{"compound": "tetragonal MgHf12Al3", "space_group": "No. 123", "method": "rev-vdW-DF2", "average DOS within approximately ±0.4 eV of the Fermi level [states/eV per atom]": 0.817}
{"compound": "La3Al3Ga", "space_group": "Imm2", "method": "PBEsol", "average DOS within approximately ±0.4 eV of the Fermi level [states/eV per atom]": 1.015, "Hill-averaged shear modulus GH [GPa]": 19.99, "VRH Young's modulus [GPa]": 53.07, "highest Γ-point phonon frequency of the simulation cell [cm^-1]": 359.6, "enthalpy of mixing ΔH_mix from the Immm end members La3Ga4 and La3Al4 [meV atom⁻¹]": -2.697, "isotropic Poisson ratio (VRH)": 0.328}
{"compound": "Pt2AgTe3", "space_group": "P-3m1", "system": "neutral Te interstitial, 36-atom cell", "method": "r2SCAN-L", "remark": "doubtful: a label or description may not fit the structure that was computed", "average DOS within approximately ±0.4 eV of the Fermi level [states/eV per atom]": 0.274}
{"compound": "tetragonal MnGaAl", "space_group": "No. 131", "system": "neutral antisite manganese on the gallium sublattice, calculated in a cell of 24 atoms", "method": "PBEsol", "average DOS within approximately ±0.4 eV of the Fermi level [states/eV per atom]": 0.716, "electron spin polarization in an energy window around EF [%]": 7.99, "total magnetization of the cell [μ_B]": 11.56, "largest local spin magnetic moment μ_spin [μ_B]": 2.679}
{"compound": "tetragonal Ta6VRu", "space_group": "No. 139", "method": "optB88-vdW", "average DOS within approximately ±0.4 eV of the Fermi level [states/eV per atom]": 0.981}
{"compound": "ordered PdTeSe0.5S0.5", "system": "nanosheet", "method": "r²SCAN", "average DOS within approximately ±0.4 eV of the Fermi level [states/eV per atom]": 0.408}
{"compound": "tetragonal Ca2Zn7Ga", "space_group": "No. 115", "system": "neutral zinc-site vacancy (site 1 of 5), calculated in a cell of 30 atoms", "method": "PBEsol", "average DOS within approximately ±0.4 eV of the Fermi level [states/eV per atom]": 0.426}
{"compound": "hexagonal Y2Pt3Cu", "space_group": "No. 194", "system": "zirconium replacing yttrium, site fraction 1/12", "method": "r2SCAN+SOC", "average DOS within approximately ±0.4 eV of the Fermi level [states/eV per atom]": 0.440}
{"compound": "Pd2In3", "space_group": "P-3m1", "system": "Sn substituting for Pd, 25% Sn", "method": "r2SCAN+SOC", "average DOS within approximately ±0.4 eV of the Fermi level [states/eV per atom]": 0.412}
{"compound": "hexagonal Hf2GaN", "space_group": "No. 194", "system": "neutral hafnium-site vacancy, calculated in a cell of 32 atoms", "method": "PBEsol", "average DOS within approximately ±0.4 eV of the Fermi level [states/eV per atom]": 0.307}
{"compound": "monoclinic Ta2WS6", "space_group": "No. 12", "method": "r2SCAN+D3(BJ)", "average DOS within approximately ±0.4 eV of the Fermi level [states/eV per atom]": 0.295}
{"compound": "L12 NbRu3", "space_group": "Pm-3m", "system": "V substituting for Nb, 1 in 8", "method": "PBEsol", "average DOS within approximately ±0.4 eV of the Fermi level [states/eV per atom]": 1.078}
{"compound": "orthorhombic Sc2RhGa8", "space_group": "No. 65", "system": "neutral gallium-site vacancy (site 3 of 3), calculated in a cell of 33 atoms", "method": "LDA", "average DOS within approximately ±0.4 eV of the Fermi level [states/eV per atom]": 0.368}
{"compound": "tetragonal BaMn2As2O", "space_group": "No. 123", "system": "neutral interstitial hydrogen, calculated in a cell of 24 atoms", "method": "LDA", "average DOS within approximately ±0.4 eV of the Fermi level [states/eV per atom]": 0.636, "electron spin polarization in an energy window around EF [%]": -1.58, "total magnetization of the cell [μ_B]": 0.652, "largest local spin magnetic moment μ_spin [μ_B]": 3.011}
{"compound": "Hf3ZrBi2P2", "space_group": "P3m1", "system": "Sb substituting for Bi (next to 6 Hf), 12.5% Sb", "method": "HSE12s", "average DOS within approximately ±0.4 eV of the Fermi level [states/eV per atom]": 0.234}
{"compound": "trigonal Zr10Si7", "space_group": "No. 162", "system": "gallium replacing silicon (6-fold site), site fraction 1/21", "method": "BEEF-vdW", "average DOS within approximately ±0.4 eV of the Fermi level [states/eV per atom]": 0.651}
{"compound": "triclinic ScCu5Ga6Si", "space_group": "No. 1", "system": "far configuration", "method": "HSEsol", "average DOS within approximately ±0.4 eV of the Fermi level [states/eV per atom]": 0.213}
{"compound": "tetragonal La2PtCu3Al4", "space_group": "No. 115", "method": "PBEsol", "average DOS within approximately ±0.4 eV of the Fermi level [states/eV per atom]": 0.651}
{"compound": "orthorhombic Sr2PtZn3Ga4", "space_group": "No. 21", "method": "PBEsol", "average DOS within approximately ±0.4 eV of the Fermi level [states/eV per atom]": 0.427}
{"compound": "triclinic Pd13B2", "space_group": "No. 2", "system": "carbon replacing boron, site fraction 1/4", "method": "HSE06", "average DOS within approximately ±0.4 eV of the Fermi level [states/eV per atom]": 0.471}
{"compound": "Nb2RuCo3", "space_group": "P63/mmc", "method": "PBEsol", "average DOS within approximately ±0.4 eV of the Fermi level [states/eV per atom]": 1.286, "electron spin polarization in an energy window around EF [%]": -3.50, "largest local spin magnetic moment μ_spin [μ_B]": 0.315}
{"compound": "orthorhombic Nb5Ir7", "space_group": "No. 25", "system": "iron replacing iridium (site 5 of 5), site fraction 1/14", "method": "HSE06", "remark": "doubtful: the cell isn't fully relaxed", "average DOS within approximately ±0.4 eV of the Fermi level [states/eV per atom]": 0.587, "electron spin polarization in an energy window around EF [%]": -1.78, "total magnetization of the cell [μ_B]": 4.855, "largest local spin magnetic moment μ_spin [μ_B]": 3.290}
{"compound": "tetragonal LaYP2", "space_group": "No. 123", "system": "neutral phosphorus-site vacancy (next to 4 La and 2 Y), calculated in a cell of 32 atoms", "method": "r2SCAN+SOC", "average DOS within approximately ±0.4 eV of the Fermi level [states/eV per atom]": 0.243}
{"compound": "rhombohedral CaLaFe2O6", "space_group": "No. 155", "system": "neutral iron-site vacancy, calculated in a cell of 40 atoms", "method": "r²SCAN", "remark": "doubtful", "average DOS within approximately ±0.4 eV of the Fermi level [states/eV per atom]": 0.141, "electron spin polarization in an energy window around EF [%]": 16.70}